DFT results

crystal & space group & system & theory & remark & result \\
\hline
boron arsenide & F$\bar{4}$3m & (110) antiphase boundary, offset in-plane from the ideal structure, fixed normal stress giving 3% compression along the normal, incl. work against it, fault separation d = 30 Å & DFT-r2SCAN & not checked against measurements & calculated bandgap narrowing 0.308 eV; valence band maximum relative to that of the perfect crystal 0.019 eV; E$_{CBM}$ − E$_{CBM}$(perfect crystal) -0.289 eV \\
aluminum antimonide & F$\bar{4}$3m & (110) antiphase boundary, ε$_{zz}$ = −3% (z ∥ plane normal), enthalpy at the corresponding fixed σ$_{zz}$, repeat distance 30 Å & DFT-r2SCAN & not checked against measurements & calculated bandgap narrowing 0.307 eV; valence band maximum relative to that of the perfect crystal 0.251 eV; E$_{CBM}$ − E$_{CBM}$(perfect crystal) -0.056 eV \\
cadmium telluride & F$\bar{4}$3m & coherent twin boundary with (111) as the twin plane, periodic rotation twins 34 Å apart, stretched equally by 2% along both in-plane directions & TASK on r2SCAN geometries & not checked against measurements; a shift away from the gap comes only from the repetition & calculated bandgap narrowing -0.012 eV; valence band maximum relative to that of the perfect crystal -0.004 eV; E$_{CBM}$ − E$_{CBM}$(perfect crystal) 0.008 eV \\
SiC & F-43m & antiphase boundary on (110), after sliding sideways from the ideal structure, under 3% tensile strain along the plane's normal, counting the work against that constant stress, repeated every 30 Å & DFT-r2SCAN & not checked against measurements; a shift away from the gap comes only from the repetition; not converged with the faults' spacing & calculated bandgap narrowing 0.605 eV; valence band maximum relative to that of the perfect crystal 0.641 eV; E$_{CBM}$ − E$_{CBM}$(perfect crystal) 0.036 eV \\
cadmium sulfide & P6$_3$mc & I$_2$ stacking fault on (0001), ε$_⊥$ = +3% (tension positive), energies as enthalpies at the resulting constant normal stress, period 49 Å & HSE06 on r2SCAN geometries & not checked against measurements & calculated bandgap narrowing 0.015 eV; valence band maximum relative to that of the perfect crystal 0.004 eV; E$_{CBM}$ − E$_{CBM}$(perfect crystal) -0.011 eV; calculated E$_g$ without the fault 2.052 eV \\
silicon & P6$_3$/mmc & (0001) ESF, with a periodicity of 54 Å & HSE06 on r2SCAN geometries & a shift away from the gap comes only from the repetition & calculated bandgap narrowing -0.023 eV; valence band maximum relative to that of the perfect crystal -0.021 eV; E$_{CBM}$ − E$_{CBM}$(perfect crystal) 0.002 eV \\
zinc telluride & F$\bar{4}$3m & (110) antiphase boundary, after lateral rigid-body translation from the ideal structure, 2% in-plane biaxial tensile strain, fault spacing 30 Å & HSE06 on r2SCAN geometries & not checked against measurements & calculated bandgap narrowing 0.842 eV; valence band maximum relative to that of the perfect crystal 0.551 eV; E$_{CBM}$ − E$_{CBM}$(perfect crystal) -0.291 eV; calculated E$_g$ without the fault 1.954 eV \\
gallium antimonide & F$\bar{4}$3m & (111) ISF, in-plane biaxial strain of −2% (negative = compressive), periodic array with 50 Å spacing & HSE06 on r2SCAN geometries & not checked against measurements; a shift away from the gap comes only from the repetition & calculated bandgap narrowing 0.002 eV; valence band maximum relative to that of the perfect crystal 0.024 eV; E$_{CBM}$ − E$_{CBM}$(perfect crystal) 0.022 eV \\
BN & F-43m & extrinsic stacking fault on (111), repeated every 52 Å & TASK on r2SCAN geometries & not checked against measurements; a shift away from the gap comes only from the repetition & calculated bandgap narrowing -0.001 eV; valence band maximum relative to that of the perfect crystal 0.034 eV; E$_{CBM}$ − E$_{CBM}$(perfect crystal) 0.034 eV \\
zinc sulfide & F$\bar{4}$3m & (110) antiphase boundary, sheared in-plane away from the ideal structure, repeat length 30 Å & TASK on r2SCAN geometries & not checked against measurements & calculated bandgap narrowing 2.353 eV; valence band maximum relative to that of the perfect crystal 1.248 eV; E$_{CBM}$ − E$_{CBM}$(perfect crystal) -1.105 eV \\
indium antimonide & F$\bar{4}$3m & (111) ISF, 2% biaxial tensile strain in the plane, periodic repeat of 52 Å & HSE06 on r2SCAN geometries & not checked against measurements; the cell has little or no gap & calculated bandgap narrowing 0.120 eV; valence band maximum relative to that of the perfect crystal 0.108 eV; E$_{CBM}$ − E$_{CBM}$(perfect crystal) -0.012 eV; calculated E$_g$ without the fault 0.188 eV \\
MgO & Fm-3m & coherent twin boundary through the anions on (111), repeated every 29 Å & TASK on r2SCAN geometries & not checked against measurements; a shift away from the gap comes only from the repetition & calculated bandgap narrowing 0.385 eV; valence band maximum relative to that of the perfect crystal 0.388 eV; E$_{CBM}$ − E$_{CBM}$(perfect crystal) 0.003 eV \\
indium nitride & P6$_3$mc & Holt IDB on the (10$\bar{1}$0) plane, sheared in-plane away from the ideal structure, repeat length 31 Å & HSE06 on r2SCAN geometries & not checked against measurements; the cell has little or no gap; a shift away from the gap comes only from the repetition & calculated bandgap narrowing 0.676 eV; valence band maximum relative to that of the perfect crystal 0.826 eV; E$_{CBM}$ − E$_{CBM}$(perfect crystal) 0.150 eV \\
BeO & P63mc & extrinsic stacking fault on (0001), repeated every 50 Å & HSE06 on r2SCAN geometries & - & calculated bandgap narrowing 0.447 eV; valence band maximum relative to that of the perfect crystal 0.058 eV; E$_{CBM}$ − E$_{CBM}$(perfect crystal) -0.389 eV; calculated E$_g$ without the fault 9.564 eV \\
carbon & Fd$\bar{3}$m & (111) ISF, 2% biaxial tensile strain in the plane, periodic repeat of 47 Å & DFT-r2SCAN & not checked against measurements; a shift away from the gap comes only from the repetition & calculated bandgap narrowing 0.017 eV; valence band maximum relative to that of the perfect crystal 0.044 eV; E$_{CBM}$ − E$_{CBM}$(perfect crystal) 0.027 eV \\
zinc selenide & F$\bar{4}$3m & (111) ISF, with a periodicity of 46 Å & HSE06 on r2SCAN geometries & a shift away from the gap comes only from the repetition & calculated bandgap narrowing -0.003 eV; valence band maximum relative to that of the perfect crystal 0.006 eV; E$_{CBM}$ − E$_{CBM}$(perfect crystal) 0.009 eV \\
cadmium selenide & P6$_3$mc & prismatic stacking fault (PSF) on the (11$\bar{2}$0) plane, fault vector 1/2[1$\bar{1}$01], fault spacing 31 Å & TASK on r2SCAN geometries & not checked against measurements; a shift away from the gap comes only from the repetition & calculated bandgap narrowing 0.047 eV; valence band maximum relative to that of the perfect crystal 0.073 eV; E$_{CBM}$ − E$_{CBM}$(perfect crystal) 0.026 eV \\
gallium phosphide & P6$_3$mc & (0001) ESF, with a periodicity of 54 Å & HSE06 on r2SCAN geometries & a shift away from the gap comes only from the repetition & calculated bandgap narrowing -0.008 eV; valence band maximum relative to that of the perfect crystal -0.010 eV; E$_{CBM}$ − E$_{CBM}$(perfect crystal) -0.002 eV \\
GaAs & P63mc & inversion domain boundary of Holt's type on (10-10), repeated every 31 Å & HSE06 on r2SCAN geometries & not checked against measurements & calculated bandgap narrowing 0.272 eV; valence band maximum relative to that of the perfect crystal 0.180 eV; E$_{CBM}$ − E$_{CBM}$(perfect crystal) -0.091 eV; calculated E$_g$ without the fault 1.351 eV \\
AlN & P63mc & I3 (T2) stacking fault on (0001), repeated every 50 Å & HSE06 on r2SCAN geometries & - & calculated bandgap narrowing 0.239 eV; valence band maximum relative to that of the perfect crystal 0.045 eV; E$_{CBM}$ − E$_{CBM}$(perfect crystal) -0.194 eV; calculated E$_g$ without the fault 5.596 eV \\
germanium & P6$_3$/mmc & prismatic stacking fault (PSF) on the (11$\bar{2}$0) plane, fault vector 1/2[1$\bar{1}$01], fault spacing 30 Å & HSE06 on r2SCAN geometries & not checked against measurements; the cell has little or no gap & calculated bandgap narrowing 0.028 eV; valence band maximum relative to that of the perfect crystal 0.024 eV; E$_{CBM}$ − E$_{CBM}$(perfect crystal) -0.005 eV; calculated E$_g$ without the fault 0.384 eV \\
indium arsenide & F$\bar{4}$3m & coherent twin boundary with (111) as the twin plane, periodic rotation twins 35 Å apart, stretched equally by 2% along both in-plane directions & TASK on r2SCAN geometries & not checked against measurements; a shift away from the gap comes only from the repetition & calculated bandgap narrowing -0.001 eV; valence band maximum relative to that of the perfect crystal 0.005 eV; E$_{CBM}$ − E$_{CBM}$(perfect crystal) 0.006 eV \\
BP & F-43m & shifted antiphase boundary on (110), repeated every 30 Å & TASK on r2SCAN geometries & not checked against measurements & calculated bandgap narrowing 0.204 eV; valence band maximum relative to that of the perfect crystal 0.156 eV; E$_{CBM}$ − E$_{CBM}$(perfect crystal) -0.048 eV \\
gallium nitride & P6$_3$mc & Holt IDB on the (10$\bar{1}$0) plane, sheared in-plane away from the ideal structure, repeat length 30 Å & DFT-r2SCAN & not checked against measurements & calculated bandgap narrowing 1.152 eV; valence band maximum relative to that of the perfect crystal 1.066 eV; E$_{CBM}$ − E$_{CBM}$(perfect crystal) -0.086 eV \\